First-principles data

Calculations on an O atom (neighbours Ga at 1.89 Å (which has 4 O), Ga at 1.89 Å (4 O), In at 2.27 Å (5 O), Zn at 2.43 Å (5 O)) in amorphous mixed oxide of indium, gallium and zinc in the atomic proportions 1:4:1 (pristine, quenched model 2, 1 eV broadening, energies calibrated against the measured ZnO peak) with r2SCAN with a full core hole (remark: not checked against measurements; a learned potential made the glass) yield a σ_abs at the only O K-edge peak of 1.43 Mb.
With r2SCAN with a full core hole, we obtain for an O atom (neighbours Ga at 1.90 Å (which has 5 O), Ga at 1.99 Å (5 O), In at 2.22 Å (6 O), In at 2.37 Å (6 O)) in amorphous mixed oxide of indium, gallium and zinc in the atomic proportions 2:3:1 (pristine, quenched model 2, 1 eV broadening, energies calibrated against the measured ZnO peak) (remark: not checked against measurements; a learned potential made the glass) an O K-edge σ_abs at peak 1 of 3 of 1.77 Mb, an O K-edge absorption cross section at the 2nd of 3 peaks of 0.68 Mb and an O K-edge NEXAFS cross section at the 3rd of 3 maxima of 0.68 Mb.
With LAK with a full core hole on r2SCAN geometries, we obtain for an O atom (neighbours Ga at 1.84 Å (which has 4 O), In at 2.11 Å (6 O), In at 2.20 Å (5 O)) in low-density a-InGaZnO4 (ρ = 4.75 g/cm³) (pristine, quenched model 7, 1 eV broadening, energies calibrated against the measured ZnO peak) (remark: not checked against measurements; a learned potential made the glass) an O K-edge σ_abs at peak 1 of 3 of 1.17 Mb, an O K-edge absorption cross section at the 2nd of 3 peaks of 0.59 Mb and an O K-edge NEXAFS cross section at the 3rd of 3 maxima of 0.51 Mb.
Calculations on an O atom (neighbours Ga at 1.90 Å (which has 5 O), In at 2.03 Å (4 O), In at 2.04 Å (5 O)) in a-InGaO (In:Ga = 2:1) (pristine, quenched model 1, 1 eV broadening, energies calibrated against the measured ZnO peak) with r2SCAN with half a core hole (remark: not checked against measurements; a learned potential made the glass) yield an O K-edge σ_abs at peak 1 of 4 of 0.99 Mb, an O K-edge absorption cross section at the 2nd of 4 peaks of 0.98 Mb, an O K-edge NEXAFS cross section at the 3rd of 4 maxima of 0.58 Mb and an O K-edge NEXAFS peak height (absolute cross section, 4th of 4 peaks) of 0.58 Mb.
With LAK with a full core hole on r2SCAN geometries, we obtain for an O atom (neighbours Ga at 1.82 Å (which has 4 O), Zn at 1.97 Å (4 O), In at 2.19 Å (5 O)) in amorphous mixed oxide of indium, gallium and zinc in the atomic proportions 2:1:3 (pristine, quenched model 4, 1 eV broadening, energies calibrated against the measured ZnO peak) (remark: not checked against measurements; a learned potential made the glass) an O K-edge σ_abs at peak 1 of 4 of 0.90 Mb, an O K-edge absorption cross section at the 2nd of 4 peaks of 0.70 Mb, an O K-edge NEXAFS cross section at the 3rd of 4 maxima of 0.37 Mb and an O K-edge NEXAFS peak height (absolute cross section, 4th of 4 peaks) of 0.37 Mb.